First-principles data

Task: estimate the EAM (force field) result for dhcp Au (uniaxially strained by +0.75% along [0001]).
Answer: energy relative to the unstrained cell 0.367 meV/atom and uniaxial stress, positive in tension 0.885 GPa